First-principles data

Rb4MoSeS3 (space group R3m) was studied in GGA-PBE, where its ΔH<sub>f</sub> equals -0.9 eV per atom.
C54 titanium digermanide (space group Fddd, orthorhombic) was studied in vdW-DF2 (remark: doubtful: it includes the strain energy of another functional's geometry), where its ΔH<sub>f</sub> equals 0.0 eV per atom.
Within SevenNet-l3i5 (machine-learned potential), CoNiGeSi (space group Pmc21) is found to have a ΔH<sub>f</sub> of -0.4 eV per atom.
Ag<sub>2</sub>NaKSe<sub>2</sub> (space group Cm, monoclinic) was studied in PBE+D3 (remark: doubtful: it includes the strain energy of another functional's geometry), where its ΔH<sub>f</sub> equals -0.6 eV per atom.
TiYO<sub>3</sub> (space group R3c, rhombohedral) was studied in GGA-PBE, where its ΔH<sub>f</sub> equals -3.2 eV per atom.
Mg<sub>3</sub>CdO<sub>4</sub> (space group Cm, monoclinic) was studied in MACE-MPA-0+D3(BJ) (machine-learned potential), where its ΔH<sub>f</sub> equals -2.4 eV per atom.
titanium monosulfide (space group P6<sub>3</sub>/mmc, hexagonal) was studied in GGA-PBEsol, where its ΔH<sub>f</sub> equals -1.6 eV per atom. As measured, TiS (P63/mmc) has a formation enthalpy of -65 kcal/mol (298 K).
PbSnSi<sub>6</sub>C<sub>4</sub>Ge<sub>4</sub> (space group Pm, monoclinic) was studied in r²SCAN+rVV10 (remark: doubtful: it includes the strain energy of another functional's geometry), where its ΔH<sub>f</sub> equals 0.4 eV per atom.
SnZrZn<sub>4</sub>SiGeN<sub>8</sub> (space group P1, triclinic) was studied in LDA (remark: doubtful: it includes the strain energy of another functional's geometry), where its ΔH<sub>f</sub> equals -0.8 eV per atom.
Within r²SCAN, Zn<sub>5</sub>S<sub>3</sub>Se<sub>2</sub> (space group Cm, monoclinic) is found to have a ΔH<sub>f</sub> of -0.9 eV per atom.
Within PBE+D3, a sheet of AlInGa4Se6 (remark: doubtful: it includes the strain energy of another functional's geometry) is found to have a ΔH<sub>f</sub> of -0.6 eV per atom.
A sheet of SnTiS<sub>4</sub> (space group C2/m, monoclinic) (number of layers: 1) was studied in PET-OMat-S (machine-learned potential) (remark: doubtful: it includes the strain energy of another functional's geometry), where its ΔH<sub>f</sub> equals -0.8 eV per atom.